## cadmium indium oxide [I41/amd, no. 141], Ag substituting for Cd (AgCd), substitution level 1/4
MACE-MPA-0 (machine-learned potential) results
substitutional energy: 2.57 eV

## InBiO2, thin (10-10)-oriented layer, around 9 Å in thickness, indices relative to the ordered structure's axes
HISS+SOC results
electronic DOS in a window of about ±0.2 eV centered on the Fermi energy: 0.146 states/eV per atom

## Li4Ta7Nb5O32 [P1, no. 1]
TASK results
calculated bandgap energy: 4.29 eV

## CrRuFeGe [R3m, no. 160], neutral Fe antisite on the Cr site (FeCr), 32-site supercell
DFT-PBEsol results
average outward breathing displacement of the defect's nearest neighbours: 0.003 Å
largest displacement of a host atom: 0.016 Å

## ZrIrPdAl [F-43m, no. 216]
r2SCAN-L results
electronic DOS in a window of about ±0.4 eV centered on the Fermi energy: 0.586 states/eV per atom

## La2Ni2O5 [P42/m]
DFT-r2SCAN results
V/N: 13.1 A^3/atom

## YAuSi [P63mc, no. 186], neutral Au monovacancy (VAu), pure-element reservoirs, 24-atom supercell
r2SCAN+D3(BJ) results
formation energy: 2.14 eV

## CsMgBi (100) [P4/nmm, no. 129], 10.0-Å-thick slab
DFT-HSE06 results
calculated bandgap energy: 1.04 eV

## Rh2NiGe [Fm-3m, no. 225]
MACE-MPA-0 (machine-learned potential) results
Hill shear modulus: 37.23 GPa
Hill Young's modulus EH: 105.9 GPa
elastic stiffness coefficient c11: 236.4 GPa
elastic stiffness coefficient c12: 223.0 GPa
elastic stiffness coefficient c44: 94.30 GPa
VRH Poisson's ratio: 0.422

## TlHgInBrCl5 [P1, no. 1]
DFT (LDA) results
remark: doubtful: it relaxed to a cell whose proportions differ from the given one's by over 8%
harmonic average of the effective mass of holes over crystal directions: 1.091 m_e
mixing energy relative to TlHgInCl6 and TlHgInBr6 in the P312 structure: -2.642 meV atom⁻¹

## CoCuO3 [R-3, no. 148], Fe substituting for Co (FeCo), substitution level 1/8
HISS results
maximum local spin moment: 1.139 μB

## orthorhombic gersdorffite (nickel arsenide sulfide), (100) surface plane, 11.2-Å-thick slab
DFT-r2SCAN results
surface formation energy: 0.48 J/m2

## B11 TiAg (101) [P4/nmm, no. 129], 10.8-Å-thick slab
MACE-MPA-0 (machine-learned potential) results
surface formation energy: 1.48 J/m2

## L12 TiRh3, Fe substituting for Ti (FeTi), substitution level 1/8
DFT-PBEsol results
electronic DOS in a window of about ±0.4 eV centered on the Fermi energy: 0.895 states/eV per atom
spin polarization near EF: 5.06 %
net spin magnetic moment per cell: 2.421 μB
maximum local spin moment: 2.811 μB

## MgZrNb2O8 [P2, no. 3], neutral O monovacancy (VO) (site 3 of 4), pure-element reservoirs, 48-atom supercell
SevenNet-0 (machine-learned potential) results
formation energy: 4.86 eV

## Cu4Mo3WO14 [P1, no. 1]
DFT-r2SCAN results
mass density: 5.841 g/cm3
mean nearest-neighbour distance: 1.812 Å
a: 6.001 Å
b: 7.121 Å
c: 7.385 Å
mean separation ⟨d⟩ between molybdenum and its 4 closest neighbors: 1.843 Å

## Ga3Al2BAs6 [P1, no. 1], Ge substituting for Al (GeAl) (site 1 of 2), substitution level 1/4
DFT-PBEsol results
calculated highest occupied to lowest unoccupied eigenvalue gap: 0.000 eV

## VZnHgGa [Pmmm, no. 47]
DFT-HSE06 results
V/N: 15.7 A^3/atom

## Sc3IrGa5 (10-10) [P-62m, no. 189], 22.8-Å-thick slab
r2SCAN+SOC results
WF: 3.70 eV

## Au7CuAl2 (100) [I4/mmm, no. 139], 8.3-Å-thick slab
DFT-PBEsol results
surface formation energy: 1.05 J/m2

## monoclinic tungsten diphosphide (010), 6.3-Å-thick slab
optB88-vdW results
electronic DOS in a window of about ±0.2 eV centered on the Fermi energy: 0.580 states/eV per atom

## PdAl3 [Pnma], (100) surface, 6.7 Å film
BEEF-vdW results
remark: doubtful: it includes the strain energy of another functional's geometry
surface formation energy: 1.16 J/m2

## Cu2I3 (010) [Cc, no. 9], 6.1-Å-thick slab
SevenNet-0 (machine-learned potential) results
surface formation energy: 0.07 J/m2

## α-NbPd3, Au substituting for Pd (AuPd) (site 1 of 2), substitution level 1/27
SevenNet-l3i5 (machine-learned potential) results
substitutional energy: 0.37 eV

## Ca2PtP (010) [Amm2, no. 38], 4.3-Å-thick slab
DFT-HSE06 results
electronic DOS in a window of about ±0.2 eV centered on the Fermi energy: 0.657 states/eV per atom

## MnAl [Pmma]
DFT-HSE06 results
electronic DOS in a window of about ±0.4 eV centered on the Fermi energy: 0.419 states/eV per atom
spin polarization near EF: -39.75 %
maximum local spin moment: 3.571 μB
experiment: MnAl (τ, P4/mmm): ordered moment = 1.94 μB (for Mn)

## YInV2O8 [I-4m2], Sn substituting for V (site 2 of 2), 1 in 6
DFT-PBEsol results
substitutional energy: 6.44 eV

## Cs6Pt3CP5 [P1], close pair
B3LYP results
calculated widest band gap in the vicinity of the Fermi level: 1.224 eV
calculated highest occupied to lowest unoccupied eigenvalue gap: 1.224 eV

## Ta3TiV2C6 [P3m1, no. 156], neutral Ti monovacancy (v_Ti), 48-site supercell
DFT-PBEsol results
electronic DOS in a window of about ±0.4 eV centered on the Fermi energy: 0.350 states/eV per atom

## MgYPd, (001) film, about 13 Å thick (on the ordered crystal's own axes), with Lu for the outermost Y
SOGGA results
electronic DOS in a window of about ±0.2 eV centered on the Fermi energy: 0.732 states/eV per atom

## B20 PtAl (001), 7.3-Å-thick slab
DFT-r2SCAN results
mean nearest-neighbour distance: 2.525 Å
extent of the slab's atomic coordinates along the surface normal: 5.539 Å
minimum interatomic distance: 2.490 Å

## Ca2Au2PSb [P3m1]
rev-vdW-DF2 results
electronic DOS in a window of about ±0.2 eV centered on the Fermi energy: 0.100 states/eV per atom